First-principles data

| Compound | Space group | Method | CIELAB lightness | CIELAB a* (+ red, − green) | b* value | CIE 1976 a,b chroma |
|---|---|---|---|---|---|---|
| Ga₃Sn₅ | Cmmm | r²SCAN | 94 | -1 | -2 | 2 |
| Li2YScAg2In2 | P-4m2 | r²SCAN | 74 | 2 | 1 | 3 |
| Y2Au3Al4Si2 | Cmmm | r²SCAN | 75 | 4 | 5 | 6 |
| Ba₂ZnGa₂ | C2/m | r²SCAN | 75 | -1 | -4 | 4 |
| Nb₅Cu₄Ge₄ | I4/m | r²SCAN | 76 | 1 | 2 | 2 |
| SrAu₃Si₂ | C2/m | r²SCAN | 78 | 3 | 3 | 4 |
| BaAu9Zn3 | C2/m | r²SCAN | 88 | -2 | 8 | 8 |
| YScRhCu | F4̄3m | r²SCAN | 71 | -1 | 8 | 8 |